Simulation summary

Formula & System & Method & Remark & Result \\
\hline
amorphous HfO2 with 6.7 OH per nm² & reaction O-H* + Hf(OiPr)4 → O-Hf(OiPr)3* + iPrOH (Hf(OiPr)4 = tetraisopropoxohafnium), 2.39 nm² cell, gas at 10 Pa & transition-state theory on r2SCAN+rVV10 & this method missed its lab check on sticking probabilities; one patch of a glass that a learned potential made & log10 of the site-normalized net reaction rate in s⁻¹ at 150 °C, with competing channels neglected -0.3; log10 of the site-normalized net reaction rate in s⁻¹ at 250 °C, with competing channels neglected 3.0; log10 of the site-normalized net reaction rate in s⁻¹ at 350 °C, with competing channels neglected 4.0; log10 of the site-normalized net reaction rate in s⁻¹ at 450 °C, with competing channels neglected 4.0 \\
bare W(110) slab & reaction AlMe3 → AlMe2* + Me* (AlMe3 = trimethylaluminium) at a full inhibitor layer of aniline (bound by aniline → C6H6N* + ½ H2; 2.7 per nm²), less one molecule per cell,, in-plane cell area 1.48 nm², pressure of the gas 10 Pa & transition-state theory on rev-vdW-DF2//r2SCAN+rVV10 & not checked against measurements; the product can fall back, so it assumes a further step that takes 1 s; with estimated vibrations & log10 of the site-normalized net reaction rate in s⁻¹ at 150 °C, with competing channels neglected 2.7; log10 of the site-normalized net reaction rate in s⁻¹ at 250 °C, with competing channels neglected 2.2; log10 of the site-normalized net reaction rate in s⁻¹ at 350 °C, with competing channels neglected 1.0 \\
amorphous MoO3 with 4.1 OH per nm² (a model of molybdenum's native oxide) & reaction C6H6N* + H2 → aniline + H* at a full inhibitor layer of aniline (bound by aniline + OH* → C6H6N* + H2O; 2.7 per nm²), 1.46 nm² cell, gas at 10 Pa & transition-state theory on optB88-vdW//r2SCAN+rVV10 & r2SCAN+rVV10 missed its lab check on layers' densities and losses; a lower path may exist; a structure isn't fully relaxed; one patch of a glass that a learned potential made & log10 of the site-normalized net reaction rate in s⁻¹ at 150 °C, with competing channels neglected -19.3; log10 of the site-normalized net reaction rate in s⁻¹ at 250 °C, with competing channels neglected -15.1; log10 of the site-normalized net reaction rate in s⁻¹ at 350 °C, with competing channels neglected -12.2; log10 of the site-normalized net reaction rate in s⁻¹ at 450 °C, with competing channels neglected -10.2 \\
amorphous SiO2 with 4.1 OH per nm² & reaction O-H* + Ru(EtCp)2 → O-Ru(EtCp)* + EtCpH (Ru(EtCp)2 = bis(ethylcyclopentadienyl)ruthenium) at a full inhibitor layer of trimethoxy(phenyl)silane (bound by SiPh(OMe)3 + H* → SiC8H11O2* + CH4O; 2.1 per nm²), less one molecule per cell,, 1.45 nm² cell, gas at 10 Pa & transition-state theory on optB88-vdW//r2SCAN+rVV10 & not checked against measurements; one patch of a glass that a learned potential made; the product can fall back, so it assumes a further step that takes 1 s; the reference layer relaxed to a lower form; the slab has a lower form; with estimated vibrations & log10 of the site-normalized net reaction rate in s⁻¹ at 250 °C, with competing channels neglected -12.7; log10 of the site-normalized net reaction rate in s⁻¹ at 350 °C, with competing channels neglected -10.1 \\
bare Cu(111) slab & reaction [C4H9S]* + AlHMe2 → Me* + [C4H9S]AlHMe (AlHMe2 = hydridodimethylaluminium) at a full inhibitor layer of butanethiol (bound by BuSH → C4H9S* + ½ H2; 6.1 per nm²), in-plane cell area 1.48 nm², pressure of the gas 10 Pa & transition-state theory on rev-vdW-DF2//r2SCAN+rVV10 & not checked against measurements; from a constrained structure, not a true saddle; the top may be a constrained point on the way into the layer; with estimated vibrations & log10 of the site-normalized net reaction rate in s⁻¹ at 150 °C, with competing channels neglected -20.5; log10 of the site-normalized net reaction rate in s⁻¹ at 250 °C, with competing channels neglected -16.4; log10 of the site-normalized net reaction rate in s⁻¹ at 350 °C, with competing channels neglected -13.5 \\
bare Ru(0001) slab & reaction HfCl4 → HfCl3* + Cl* at a full inhibitor layer of butylsilane (bound by SiH3(nBu) → SiC4H10* + H2; 6.3 per nm²), in-plane cell area 1.57 nm², pressure of the gas 10 Pa & transition-state theory on rev-vdW-DF2//r2SCAN+rVV10 & not checked against measurements; from a constrained structure, not a true saddle; the final products' energy is unknown; the inhibitors move aside, over an unknown barrier; the reference layer relaxed to a lower form; with estimated vibrations & log10 of the site-normalized net reaction rate in s⁻¹ at 150 °C, with competing channels neglected -56.1; log10 of the site-normalized net reaction rate in s⁻¹ at 250 °C, with competing channels neglected -45.5; log10 of the site-normalized net reaction rate in s⁻¹ at 350 °C, with competing channels neglected -38.3 \\
bare TiN(100) & reaction Ru(cymene)(chd) → Ru(chd)* + cymene* (Ru(cymene)(chd) = (1,3-cyclohexadiene)(p-cymene)ruthenium) at a full inhibitor layer of acetylacetone (enol) (bound by Hacac → C5H7O2* + ½ H2; 3.4 per nm²), 1.78 nm² cell, gas at 10 Pa & transition-state theory on r2SCAN+rVV10 & not checked against measurements; a structure isn't fully relaxed; a surface atom is drawn up, over an unknown barrier; from a constrained structure, not a true saddle; its electronic state is in doubt; the final products' energy is unknown; the top may be a constrained point on the way into the layer; with estimated vibrations & log10 of the site-normalized net reaction rate in s⁻¹ at 150 °C, with competing channels neglected -83.3; log10 of the site-normalized net reaction rate in s⁻¹ at 250 °C, with competing channels neglected -67.9; log10 of the site-normalized net reaction rate in s⁻¹ at 350 °C, with competing channels neglected -57.4 \\
bare Mo(110) & reaction MoF6 → MoF4* + F* + F* at a full inhibitor layer of bis(dimethylamino)dimethylsilane (bound by SiMe2(NMe2)2 → SiC6H17N2* + ½ H2; 2.0 per nm²), 1.54 nm² cell, gas at 10 Pa & transition-state theory on r2SCAN+rVV10 & not checked against measurements; an upper limit; the adsorbed precursor is ionized, so this holds only at about one per cell; the inhibitors move aside, over an unknown barrier; with estimated vibrations & log10 of the site-normalized net reaction rate in s⁻¹ at 250 °C, with competing channels neglected 4.2; log10 of the site-normalized net reaction rate in s⁻¹ at 400 °C, with competing channels neglected 4.1; log10 of the site-normalized net reaction rate in s⁻¹ at 550 °C, with competing channels neglected 4.1 \\